Within r2SCAN with a full core hole, an O atom (of a hydroxyl; neighbours Zn at 2.00 Å (which has 4 O), In at 2.16 Å (5 O), In at 2.60 Å (6 O); H at 0.977 Å; 0.98 Å from the defect) at interstitial H (charge +1; as a hydroxyl; nearest metals Zn at 2.3 Å, In at 2.5 Å, Zn at 2.8 Å, In at 2.9 Å and Zn at 3.1 Å) in InGaZnO<sub>4</sub> quenched into the amorphous state at 270 K ps⁻¹ (remark: such values missed their lab check; a learned potential made the glass) is found to have a shift of the onset of the O K-edge absorption (relative to the same atom without the defect) of 2.08 eV and a shift of the centroid of the O K-edge absorption (relative to the same atom without the defect) of 0.80 eV.
Within rev-vdW-DF2 with HSE06 band edges, a substitutional antimony impurity at the silicon site in HfSiO<sub>4</sub> in I4<sub>1</sub>/amd, tetragonal (with the pure elements as reservoirs) (remark: not converged with the cell's size; not checked against measurements) is found to have a formation energy with Fermi level in mid gap of 7.92 eV and a most stable charge with Fermi level in mid gap of 0.00 e.
Within DFT (r2SCAN), F on C's site at the Si core of the basal 30° Shockley partial in SiC in P63mc (4H polytype, Burgers vector 1/3⟨1-100⟩, line along ⟨11-20⟩, glide plane (0001), core structure: glide set, with its core atoms paired along the line, one defect per 12.3 Å of line) (remark: this method missed its lab check in Si) is found to have a binding energy to the dislocation (positive if they attract, charge +1) of 1.82 eV, a binding energy to the dislocation (positive if they attract, charge 0) of 2.07 eV and a binding energy to the dislocation (positive if they attract, charge -1) of 2.90 eV.
The reaction Ru(EtCp)(dmpd) → Ru(EtCp)* + dmpd* (Ru(EtCp)(dmpd) = (2,4-dimethylpentadienyl)(ethylcyclopentadienyl)ruthenium) at a full inhibitor layer of butanethiol (bound by BuSH → C4H9S* + ½ H2; 5.6 per nm²) on TiN (100), bare (1.78 nm² cell, gas at 10 Pa) was studied in transition-state theory on optB88-vdW//r2SCAN+rVV10 (remark: not checked against measurements; a surface atom is drawn up, over an unknown barrier; from a constrained structure, not a true saddle; its electronic state is in doubt; the inhibitors move aside, over an unknown barrier; the reference layer relaxed to a lower form; the top may be a constrained point on the way into the layer; with estimated vibrations), where its log10 of the rate constant of the reaction from the adsorbed state in s⁻¹ (250 °C) equals -65.2.
Within transition-state theory on r2SCAN+rVV10, the etch step (*Ge)(*Si)(*SiH)SiF + HF(g) → (*Ge)(*SiH)SiF2 + *SiH (HF breaking the Si-Si back bond; Ge in place of one of the site's Si neighbours) on Si(100)-(2×1), with one H on each dimer atom (1.18 nm² cell) (remark: this method missed its lab check on barriers) is found to have a log10 of the rate of crossing the barrier in s⁻¹ (from the gas at 1 Torr, per free site, 25 °C) of -15.9, a log10 of the rate of crossing the barrier in s⁻¹ (from the gas at 1 Torr, per free site, 250 °C) of -7.8, a log10 of the rate of crossing the barrier in s⁻¹ (from the gas at 1 Torr, per free site, 600 °C) of -3.3, a log10 of the rate constant of crossing the barrier in s⁻¹ (from the adsorbed state, 25 °C) of -12.2, a log10 of the rate constant of crossing the barrier in s⁻¹ (from the adsorbed state, 250 °C) of -1.7 and a log10 of the rate constant of crossing the barrier in s⁻¹ (from the adsorbed state, 600 °C) of 3.9.
A substitutional silver impurity at the silicon site in NiSi in Pnma, orthorhombic (rich limits set by the pure elements or spontaneous vacancies, ignoring other compounds) was studied in optB86b-vdW on r2SCAN geometries (remark: not checked against measurements), where its solution energy (Ni-rich, Ag from bulk Ag) equals 0.70 eV and its solution energy (Si-rich, Ag from bulk Ag) equals 1.68 eV.
the gas-phase ion-pair formation e⁻ + InMe2(CH2tBu) → InMe(CH2tBu)⁺ + CH3⁻ + e⁻ was studied in ωB97M-V//ωB97X-D3(BJ) (remark: not checked against measurements), where its thermochemical threshold energy at 0 K equals 8.22 eV.
the aqueous equilibrium [Co(H2O)6]²⁺ + C2H6O2 ⇌ [Co(C2H6O2)(H2O)4]²⁺ + 2 H2O (ligand, in any protonation state: ethylene glycol) was studied in ωB97M-V/SMD//B3LYP-D4 with 12 explicit outer waters (remark: this method missed its lab check; the method's mean absolute error on like measurements is 1.8 log units; a structure keeps a stray imaginary mode), where its log10 of the binding constant at 25 °C equals 0.6 and its standard Gibbs energy of reaction at 25 °C equals -3.6 kJ/mol.
Interstitial molybdenum in baddeleyite-type HfO<sub>2</sub> (net spin 1 μB at charge -1 and 0 μB at charge -2) was studied in HISS + one-dimensional multiphonon theory with HSE06 coupling (remark: the carrier changes its orbital on the way; such values missed their lab check badly, and real capture can be far faster), where its direct multiphonon capture cross-section at 300 K (electron capture at charge -1) equals 3.5e-18 cm².
Within DD-r2SCAN, Cu on Zn's site next to F on O's site in wurtzite ZnO in P63mc (in its lowest form at each charge) (remark: not checked against measurements) is found to have a relaxation volume (charge 0) of 5.2 Å³, a slope of the formation energy with tensile biaxial strain in the (001) plane (charge 0) of -80 meV/%, a slope of the formation energy with tensile strain under uniaxial stress along [100] (charge 0, minimum over orientations) of -25 meV/% and a slope of the formation energy with tensile strain under uniaxial stress along [100] (charge 0, maximum over orientations) of -20 meV/%.
The band of the Si-O stretch of OH bonded to Si (mixed with the motion of the slab's own bonds; bend of OH bonded to Si; the higher in wavenumber of 2 such; one mode per cell) at the reacting site after the step O-H* + O-SiH3* → (O)2SiH2* + H2 (earlier: SiH3(NiPr2) binds at O-H and loses NiPr2 as HNiPr2) on OH-terminated amorphous SiO<sub>2</sub> (4.1 OH nm⁻²) (1.5 nm² cell) was studied in r2SCAN+rVV10 (remark: not checked against measurements; one small patch, and a learned potential made the glass; the product may have lower forms), where its infrared intensity (per cell, field normal to the surface) equals 0.3 km/mol.
An arsenic monovacancy in cubic GaAs (charge +3) was studied in DFT (r2SCAN) (remark: such values missed their lab check; one k-point can split like atoms by about 0.3 eV), where its initial-state As 3d binding-energy shift from the perfect crystal (mean over 12 atoms 4.1 Å from the defect's centre) equals 0.78 eV.